Computed values

According to r²SCAN, Ga3AgMg (space group P2_1/m, no. 11) has a DOS at E_F of 0.26 per eV per atom.

At the r²SCAN level, MnNiTlSe3 (space group P2_1/m, no. 11) shows a DOS at E_F of 0.44 per eV per atom.

According to r²SCAN, TlNd2 (space group P6_3/mmc, no. 194) has a DOS at E_F of 0.82 per eV per atom.

According to r²SCAN, Fe19Ge12 (space group C2, no. 5) has a DOS at E_F of 0.51 per eV per atom.

At the r²SCAN level, Sn2MgBa (space group Pnma, no. 62) shows a DOS at E_F of 0.16 per eV per atom.

At the r²SCAN level, Pd2SrGe2 (space group I4/mmm, no. 139) shows a DOS at E_F of 0.53 per eV per atom.

According to r²SCAN, Ni3Rh7 (space group C2/m) has a DOS at E_F of 1.09 per eV per atom.

At the r²SCAN+rVV10 level, ZrAg3Br2Cl6 (space group C2/m, no. 12) shows a DOS at E_F of 0.56 per eV per atom.

At the r²SCAN level, Co6Zr3Si5 (space group Pmmn, no. 59) shows a DOS at E_F of 0.31 per eV per atom.

At the r²SCAN level, SnPd6Y (space group P4/mmm, no. 123) shows a DOS at E_F of 0.21 per eV per atom.

According to r²SCAN, Ni6Ca2GeC (space group R-3m, no. 166) has a DOS at E_F of 0.41 per eV per atom.

According to r²SCAN, AgPd2Se (space group Cmcm, no. 63) has a DOS at E_F of 0.55 per eV per atom.

According to r²SCAN, ScPtAl4Ge2 (space group R-3m) has a DOS at E_F of 0.21 per eV per atom.

According to r²SCAN, Cr2Ti4Si5 (space group Ibam, no. 72) has a DOS at E_F of 0.51 per eV per atom.

At the r²SCAN level, Sc3AsS (space group Pnma, no. 62) shows a DOS at E_F of 0.62 per eV per atom.

According to r²SCAN, Sn2CuPd9 (space group P4/mmm, no. 123) has a DOS at E_F of 0.81 per eV per atom.

According to r²SCAN+rVV10, MgLa3O (space group Pm-3m, no. 221) has a DOS at E_F of 0.70 per eV per atom.

According to r²SCAN, Th2Re2Si2C (space group C2/m) has a DOS at E_F of 0.27 per eV per atom.

According to r²SCAN, Ir3RuLa2Sb4 (space group P-4m2, no. 115) has a DOS at E_F of 0.54 per eV per atom.

At the r²SCAN level, VTaSi (space group P4/nmm, no. 129) shows a DOS at E_F of 0.50 per eV per atom.

At the r²SCAN+rVV10 level, SnPd3Te (space group Pmmn, no. 59) shows a DOS at E_F of 0.40 per eV per atom.

According to r²SCAN, Ba3Sr3AuIn2 (space group P-62m) has a DOS at E_F of 0.52 per eV per atom.

At the r²SCAN level, AuCu3-type In3Sc shows a DOS at E_F of 0.52 per eV per atom.

At the r²SCAN level, Mg3Ba2 (space group Fdd2, no. 43) shows a DOS at E_F of 0.91 per eV per atom.

According to r²SCAN, ReY3B7 (space group Cmcm, no. 63) has a DOS at E_F of 0.30 per eV per atom.

At the r²SCAN level, HgPdSm (space group P-62m, no. 189) shows a DOS at E_F of 0.69 per eV per atom.

At the r²SCAN level, TiW4Cr (space group C2/m) shows a DOS at E_F of 0.50 per eV per atom.

According to r²SCAN, Zn2YLaGe2 (space group P6_3/mmc, no. 194) has a DOS at E_F of 0.17 per eV per atom.

According to r²SCAN, Cu3Pd2Y2 (space group C2/m, no. 12) has a DOS at E_F of 0.49 per eV per atom.

According to r²SCAN, Ga5ScLa4 (space group P4/mmm, no. 123) has a DOS at E_F of 0.45 per eV per atom.

According to r²SCAN, Nb3Rh3Ir2 (space group Pmmm) has a DOS at E_F of 0.76 per eV per atom.

At the r²SCAN level, MnTi8Ge2 (space group Immm, no. 71) shows a DOS at E_F of 0.65 per eV per atom.